formula	space group	functional	result
PdSe6Cl2	P21/c	r²SCAN+SOC	spin-orbit-induced spin splitting in the valence band 0.00 meV; valence-band linear Rashba/Dresselhaus spin-splitting coefficient 0.00 eV Å; CB spin splitting 0.00 meV; spin-splitting parameter α of the conduction band 0.00 eV Å
V3Si2O8	Pc	r²SCAN+U	largest magnetic moment from the spin density integrated over an atomic sphere 1.94 μB; avg. spin splitting (VBM − 1 eV to VBM) 0.009 eV; splitting between spin-up and spin-down bands averaged over the bottom 1 eV of empty states 0.006 eV; energy of the lowest competing magnetic order relative to the lowest altermagnetic order 1.6 meV per magnetic atom
BaAgZnSb2	I-4m2	r²SCAN+rVV10	electric field gradient Vzz at Zn 0.21 ×10²¹ V/m²; Zn quadrupolar asymmetry parameter ηQ 0.00; Zn quadrupolar coupling constant CQ (absolute value) 0.606 MHz; highest Zn NQR frequency 0.182 MHz; electric field gradient Vzz at Sb 15.6 ×10²¹ V/m²; Sb quadrupolar asymmetry parameter ηQ 0.56
Y2Cu2Ag	P4/mbm	r²SCAN	reflection dip wavelength λ_dip 450 nm; reflectivity at the dip 33 %
LaIrPdAs2	P4/nmm	r²SCAN	nearest-neighbour Ir–As distance 2.46 angstrom; nearest-neighbour Pd–As distance 2.61 angstrom; nearest-neighbour La–As distance 3.29 angstrom
BaCaSn2	Cmcm	r²SCAN	formation enthalpy -0.76 eV per atom
Sc4FeRu3	I4/mmm	r²SCAN	mean Bader atomic volume of scandium 10.3 Å^3; mean Bader atomic volume of iron 19.3 Å^3; mean Bader atomic volume of ruthenium 23.9 Å^3
KEr2CuSe4	Cmcm	r²SCAN	shear modulus G 29.8 GPa; E 74.8 GPa; Poisson's coefficient ν 0.26; density ρ 6.25 g/cm^3; bulk modulus of elasticity 50.6 GPa; universal anisotropy index A^U 0.38
WRuP	Pnma	r²SCAN	interband part of Im ε(ω) at a photon energy of 0.5 eV 43; interband part of Im ε(ω) at a photon energy of 0.75 eV 27; interband part of Im ε(ω) at a photon energy of 1 eV 23; interband part of Im ε(ω) at a photon energy of 1.25 eV 27; interband part of Im ε(ω) at a photon energy of 1.5 eV 36; interband part of Im ε(ω) at a photon energy of 2 eV 27
BaCaPd2As2	P-3m1	r²SCAN	bare plasma frequency ωpl 4.68 eV; Fermi-surface rms average of vF 5.55 ×10⁵ m/s; λ × ρ0 15.3 ×10⁻¹⁶ Ω m²; ħω_p,min 1.75 eV; largest principal plasma frequency 5.59 eV; ρλ product along the best axis 11.8 ×10⁻¹⁶ Ω m²
GaTi4S8	F-43m	r²SCAN	electric field gradient Vzz at Ga -0.08 ×10²¹ V/m²; Ga quadrupolar asymmetry parameter ηQ 0.00; Ga quadrupolar coupling constant CQ (absolute value) 0.334 MHz; highest Ga NQR frequency 0.167 MHz; electric field gradient Vzz at Ti 1.80 ×10²¹ V/m²; Ti quadrupolar asymmetry parameter ηQ 0.03
OsO2	Pa-3	r²SCAN	interband part of Im ε(ω) at a photon energy of 0.5 eV 49; interband part of Im ε(ω) at a photon energy of 0.75 eV 57; interband part of Im ε(ω) at a photon energy of 1 eV 63; interband part of Im ε(ω) at a photon energy of 1.25 eV 34; interband part of Im ε(ω) at a photon energy of 1.5 eV 19; interband part of Im ε(ω) at a photon energy of 2 eV 5.5
Mg2Ag7In2	Imm2	r²SCAN	color coordinate L* 90; a* (CIELAB colour) -1; CIELAB b* 2; chroma (C*ab) 3
RbTlCeF6	P42nm	r²SCAN	Rb 4p electron count per atom (filled states) 6.0; barycentre of the filled part of the Rb 4p band referenced to the valence band edge Ev -7.63 eV; Tl 6s electron count per atom (filled states) 1.9; barycentre of the filled part of the Tl 6s band referenced to the valence band edge Ev -1.38 eV; Tl 6p electron count per atom (filled states) 0.3; barycentre of the filled part of the Tl 6p band referenced to the valence band edge Ev -2.55 eV
LaCrO4(OH)	P21/c	HSE	calculated band-gap energy 3.93 eV
Ni7InSb2	I4/mmm	r²SCAN	color coordinate L* 82; a* (CIELAB colour) 2; CIELAB b* 11; chroma (C*ab) 11